At the rev-vdW-DF2 level, the reaction Ru(cymene)(chd)* → Ru(cymene)* + chd* on Ru(10-15) precovered with 11.8 H per nm² (1.69 nm² cell, chd: 1,3-cyclohexadiene, cymene: p-cymene) (remark: the barrier may be far too high, as the path may not begin at the reactant's lowest pose) shows a Ru-C bond length in the transition state (breaking bond) of 2.88 Å, a ν‡ (magnitude of the imaginary frequency, fixed slab) of 44 cm⁻¹, a total net Bader charge of the adsorbed species in the TS geometry of -0.46 e and a zero-point energy correction to the forward activation energy of -0.02 eV.